Simulation summary

amorphous HfO2 with 6.7 OH per nm², reaction O-H* + HfCl4 → O-HfCl3* + HCl at a full inhibitor layer of 3-hexyne (bound by hexyne + H* → C6H11*; 2.5 per nm²), less one molecule per cell,, 1.19 nm² cell, gas at 10 Pa by transition-state theory on optB88-vdW//r2SCAN+rVV10 (remark: not checked against measurements; one patch of a glass that a learned potential made; with estimated vibrations) => lg(r_net / s⁻¹) per site, competing pathways excluded, T = 150 °C 4.2, lg(r_net / s⁻¹) per site, competing pathways excluded, T = 250 °C 4.1, lg(r_net / s⁻¹) per site, competing pathways excluded, T = 350 °C 4.1
In-Ga-O in the amorphous phase (In:Ga at. ratio 3:1), O atom (neighbours Ga at 1.87 Å (which has 5 O), Ga at 1.88 Å (5 O), In at 2.35 Å (6 O)), defect-free, quenched sample 1, 1 eV broadening, energy scale calibrated to ZnO's measured peak by LAK with a full core hole on r2SCAN geometries (remark: such values missed their lab check; a learned potential made the glass) => photon energy at which the O K-edge absorption cross section first reaches 0.25 Mb 532.13 eV, O K-edge XAS intensity-weighted average energy (IWAE, 528–548 eV) 538.84 eV, X-ray absorption peak energy Ep (O K edge, 1st of 4 peaks) 534.0 eV, position of the 2nd of 4 oxygen K-edge absorption peaks 538.0 eV, photon energy at the 3rd of 4 O K-edge absorption maxima 540.4 eV, oxygen K-edge absorption peak energy (4th of 4 peaks) 545.1 eV
reaction Ru(EtCp)(dmpd)* → Ru(CH3C(CH)CHC(CH2)CH3)(EtCp)* + H* on Ru(0001) precovered with 1.3 (EtCp) per nm², 1.59 nm² cell, dmpd: 2,4-dimethylpentadienyl by r2SCAN+rVV10//rev-vdW-DF2 (remark: the same calculation in rev-vdW-DF2 missed its lab check on clean surfaces' barriers; the barrier may be too high, as the path starts above the reactants' lowest state) => energy barrier for the surface reaction from the adsorbed initial state 0.69 eV, ΔEa,app (covered − clean), with gas-phase reference states 0.75 eV
gas-phase dissociative electron attachment e⁻ + MoO(acac)2 → Mo(acac)2⁻ (rearranged) + O, acac: acetylacetonato by B2GP-PLYP-D3(BJ)//ωB97X-D3(BJ) (remark: not checked against measurements; a ground state's spin is unsure) => 0 K thermochemical limit for the reaction 5.65 eV